Crystal	Case	Functional	Remark	Result
a-HfO<sub>2</sub> slab with 6.7 surface OH per nm²	reaction O-[C3H9Si]* + Hf(NMe2)4 → O-Hf(NMe2)3* + [C3H9Si]NMe2 (Hf(NMe2)4 = tetrakis(dimethylamido)hafnium) at a full inhibitor layer of (dimethylamino)trimethylsilane (bound by SiMe3(NMe2) + H* → SiC3H9* + C2H7N; 2.5 per nm²), less one molecule per cell,, 1.19 nm² cell	rev-vdW-DF2//r2SCAN+rVV10	not checked against measurements; one patch of a glass that a learned potential made; other bonds change too	ΔE<sub>rxn</sub> (separated reactants → adsorbed products) -1.48 eV; net reaction energy with reactants and products at infinite separation -0.54 eV
the reaction MoO2(C2H5)Cl* → MoO2(C2H4)Cl* + H* on Mo(110)	-	optB88-vdW//rev-vdW-DF2	this method puts whole depositions too far uphill	energy of reaction with all species adsorbed separately -0.60 eV
amorphous SiO2 with 4.1 OH per nm²	reaction O-H* + Hf(MeCp)2Me2 → O-Hf(MeCp)Me2* + MeCpH (Hf(MeCp)2Me2 = dimethylbis(methylcyclopentadienyl)hafnium), 1.45 nm² cell	ωB97M-V//r2SCAN+rVV10	not checked against measurements; one patch of a glass that a learned potential made; the slab has a lower form	ΔE<sub>rxn</sub> (separated reactants → adsorbed products) -1.15 eV; net reaction energy with reactants and products at infinite separation -0.30 eV; by-product desorption energy 0.85 eV
reaction Al(CH3CH(CH2)CH3)2(N(CH3)2)* → Al(CH3CH(CH2)CH3)2* + N(CH3)2* on Al/Sc-terminated Al3Sc(111)	-	rev-vdW-DF2	this method puts whole depositions too far uphill	energy of reaction with all species adsorbed separately 0.15 eV
bare copper(111)	reaction HfCl4 → HfCl3* + Cl* at a full inhibitor layer of 1,2,4-triazole (bound by triazole → C2H2N3* + ½ H2; 5.4 per nm²), 1.48 nm² cell	rev-vdW-DF2//r2SCAN+rVV10	not checked against measurements; the inhibitors move aside, over an unknown barrier	ΔE<sub>rxn</sub> (separated reactants → adsorbed products) -1.65 eV
CH<sub>3</sub>C(C)NCHC + O → CH<sub>2</sub>C(C)NCHC + OH reaction with all species adsorbed on Ni(111)	-	r2SCAN+rVV10//rev-vdW-DF2	not checked against measurements	energy of reaction with all species adsorbed separately 0.59 eV
the reaction RuH2(PF3)* → RuH(PF3)* + H* on Ru(0001)	-	r2SCAN+rVV10//rev-vdW-DF2	this method puts whole depositions too far uphill; a bond is so stretched that an adsorbate may be little more than its pieces; a ligand is bound by another atom than usual	energy of reaction with all species adsorbed separately -0.68 eV
dissociation of adsorbed CHC into C2* and H* on Al-terminated θ-CuAl<sub>2</sub>(001)	-	RPBE//rev-vdW-DF2	not checked against measurements; the surface itself rearranges	energy of reaction with all species adsorbed separately 0.44 eV
clean TiN (100) facet	reaction Et2S → C4H9S* + H* (by C-H scission, with the H going to the surface's N; Et2S = diethyl sulfide), 1.16 nm² cell	RPBE//r2SCAN+rVV10	not checked against measurements	ΔE<sub>rxn</sub> (separated reactants → adsorbed products) 1.44 eV
bare Ir(111)	reaction GaMe3 → GaMe2* + Me* (dissociative adsorption), 1.02 nm² cell	r2SCAN+rVV10	not checked against measurements	energy of the product relative to the separated reactants -2.32 eV
amorphous Si<sub>40</sub>C<sub>44</sub>H<sub>60</sub> (SiC:H, [H] = 42 at.%)	reaction Si-Si + H2 → Si-H + H-Si of one molecule with one Si-Si bond, at one 2.4 Å bond picked for a low transition state, with the attacked Si bonded to 3 C and 1 Si, and the leaving Si to 3 C and 1 Si at angles of 96°, 101° and 118° to the bond	rev-vdW-DF2 on r2SCAN+rVV10 geometries	the same calculation in r2SCAN+rVV10 missed its lab check on reaction energies; the glass is a bond-switching model	reaction energy relative to the gas-phase molecule and the pristine glass (negative = exothermic) 0.51 eV
TiI4* decomposition to TiI3* + I* on the Si termination of C49-TiSi2(021) in the a < c < b cell setting	-	rev-vdW-DF2	this method puts whole depositions too far uphill; the surface itself rearranges	energy of reaction with all species adsorbed separately -0.66 eV
reaction RhO(Cp)* → RhO* + (Cp)* on Rh(211)	-	RPBE//rev-vdW-DF2	this method puts whole depositions too far uphill; a bond is so stretched that an adsorbate may be little more than its pieces	energy of reaction with all species adsorbed separately -0.15 eV
native oxide of molybdenum, modeled as amorphous MoO<sub>3</sub> with 4.1 OH per nm²	reaction O-H* + HfCp2Me2 → O-Hf(C5H5)Me2* + CpH (HfCp2Me2 = bis(cyclopentadienyl)dimethylhafnium), 1.46 nm² cell	optB88-vdW//r2SCAN+rVV10	not checked against measurements; one patch of a glass that a learned potential made	net reaction energy with reactants and products at infinite separation -0.89 eV
bare tungsten(110)	reaction C2H3O2* + H2O → AcOH + OH* at a full inhibitor layer of acetic acid (bound by AcOH → C2H3O2* + ½ H2; 7.4 per nm²), 1.48 nm² cell	rev-vdW-DF2//r2SCAN+rVV10	r2SCAN+rVV10 missed its lab check on layers' densities and losses	ΔE<sub>rxn</sub> (separated reactants → adsorbed products) 1.00 eV; net reaction energy with reactants and products at infinite separation 0.99 eV; overall energy change from isolated reactants to isolated products (with annealing of the surface) 0.55 eV; by-product desorption energy -0.01 eV
otherwise H-saturated Si(110)	reaction CH3* + H* → CH4(g) (recombinative desorption) at two top atoms that surface each other across a trough (Ge-CH3 and Ge-H), 1.25 nm² cell	RPBE//r2SCAN+rVV10	not checked against measurements; a state with two lone dangling bonds may have a lower, spin-polarized form	ΔE<sub>rxn</sub> (separated products) 0.75 eV; reaction energy ΔE before by-product desorption, products adsorbed 0.81 eV; product desorption energy -0.05 eV
Cl/Si(001)-(2×1) with ε∥ = +1.5%	reaction C (second layer) + Si (top layer) → C (top layer) + Si (second layer) (direct exchange between the top two layers; the two bonded atoms swap places directly, with no adatom or vacancy to help), 2.44 nm² cell	HSE06-D3(BJ)//r2SCAN+rVV10	not checked against measurements	reaction energy 1.23 eV
Si<sub>27</sub>C<sub>18</sub>O<sub>45</sub>H<sub>54</sub> model of organosilicate glass (SiCOH) with a methyl-to-silicon ratio of 2:3	reaction Si-O + H2S → Si-SH + H-O of one molecule with one Si-O bond, at one 1.63 Å bond picked for a low transition state, with the attacked Si bonded to 4 O, and the leaving O to 2 Si at an angle of 126° to the bond	rev-vdW-DF2 on r2SCAN+rVV10 geometries	the same calculation in r2SCAN+rVV10 missed its lab check on reaction energies; the glass is a bond-switching model	reaction energy relative to the gas-phase molecule and the pristine glass (negative = exothermic) 0.20 eV
loss of one H atom from adsorbed CH<sub>3</sub>CHCH to the surface, forming CH<sub>3</sub>CCH* and H*, on Al-terminated Al<sub>3</sub>Ta(110)	-	RPBE//rev-vdW-DF2	not checked against measurements	energy of reaction with all species adsorbed separately 0.85 eV
bare monoclinic ZrO2(-111)	reaction Hf(NEtMe)4 → Hf(NEtMe)3* + NEtMe* (dissociative adsorption), 1.33 nm² cell	HSE06-D3(BJ)//r2SCAN+rVV10	not checked against measurements	energy of the product relative to the separated reactants -3.24 eV; E(product, best site found) − E(separated reactants) -4.34 eV
Si(100)-2×1:Cl, with a single Cl on every dimer atom	reaction Cl* + PH3 → PH2* + HCl, 1.18 nm² cell	r2SCAN+rVV10	not checked against measurements	net reaction energy with reactants and products at infinite separation 0.46 eV
reaction Al(N(CH3)2)2(CH3)* → Al(N(CH3)2)2* + CH3* on Al-terminated γ-TiAl(110)	-	r2SCAN+rVV10//rev-vdW-DF2	this method puts whole depositions too far uphill; the slab's lower magnetic state isn't used	energy of reaction with all species adsorbed separately 0.41 eV
non-crystalline Hf<sub>2</sub>Si<sub>2</sub>O<sub>5</sub>N<sub>2</sub>	reaction Hf-N + NH3 → Hf-NH2 + H-N of one molecule with one Hf-N bond, at one 2.06 Å bond picked for a low transition state, with the attacked Hf bonded to 3 O and 2 N, and the leaving N to 4 Hf at angles of 94°, 103° and 136° to the bond	r2SCAN on r2SCAN+rVV10 geometries	the same calculation in r2SCAN+rVV10 missed its lab check on reaction energies; a learned potential made the glass; other bonds change too; the search is unsure in glasses with a metal; the attacked bond doesn't fully break	reaction energy relative to the gas-phase molecule and the pristine glass (negative = exothermic) -0.39 eV
the reaction SiH3F* → SiH2F* + H* on Ni/Si-terminated NiSi(111)	-	r2SCAN+rVV10//rev-vdW-DF2	not checked against measurements	energy of reaction with all species adsorbed separately -1.38 eV